First-principles data

Ti2C [Pbcn] / PET-OMAD-S (machine-learned potential) / formation energy per atom: -0.7 eV/atom
Ge2PbTe3 [Cm] / HSE06 / formation energy per atom: -0.2 eV/atom
RbMgTeI [P3m1] / PBEsol (remark: without LO-TO splitting) / ω_max(Γ): 268 cm⁻¹
Ag2GeS3 [Cc] / HSE06 / lattice constant a: 6.810 Å / unit-cell edge length b: 12.41 Å / c-axis lattice parameter: 6.654 Å / calculated density: 4.711 g/cm³ / average distance from each atom to its closest neighbor: 2.312 Å / cell angle beta (conventional cell): 105.4 deg; vs measured: Ag2GeS3 (orthorhombic, Cmc21): density 4.828 g/cm³ (calculated from lattice parameters, X-ray)